Computed values

LaGa0.5In0.5O3/LaGaO3 grown on SrTiO3(001) / a dielectric-dependent hybrid+SOC / barrier height for holes going from LaGa0.5In0.5O3 to LaGaO3 0.077 eV / theoretical band gap Eg of LaGa0.5In0.5O3 5.512 eV / theoretical band gap Eg of LaGaO3 5.777 eV
β-Al0.75In0.25GaO3/β-Al1.5In0.25Ga0.25O3 grown on β-Al1.25Ga0.75O3(010) / a dielectric-dependent hybrid+SOC (remark: this method failed a lab check: barrier for holes) / barrier height for holes going from β-Al0.75In0.25GaO3 to β-Al1.5In0.25Ga0.25O3 0.257 eV
BiScO3/SrHfO3 grown on SrHfO3(001) / a dielectric-dependent hybrid+SOC / barrier height for holes going from BiScO3 to SrHfO3 1.117 eV / theoretical band gap Eg of BiScO3 3.441 eV / theoretical band gap Eg of SrHfO3 6.437 eV
Zn0.25Mg0.75S0.75Se0.25/Ge grown on GaAs(110) / HSE06+SOC / barrier height for holes going from Zn0.25Mg0.75S0.75Se0.25 to Ge -2.677 eV / theoretical band gap Eg of Zn0.25Mg0.75S0.75Se0.25 3.695 eV / theoretical band gap Eg of Ge 0.711 eV